Calculated properties

## NaBaMn₄As₄ (P4/mmm, tetragonal)
r²SCAN results
magnetization M: 0.0 μB per atom

## Ti₂Pd₉Pb(0 0 1) surface (P4/mmm, tetragonal)
RPA, on RPBE's structures results
RPA adsorption energy of H: -0.49 eV

## Nb₅Te (Cmmm, orthorhombic)
r²SCAN results
magnetization M: 0.0 μB per atom

## V₂SiO₄ (Pnma, orthorhombic), v_{Si}⁰ defect
r²SCAN results
change in net spin moment caused by a single vacancy: 2 Bohr magnetons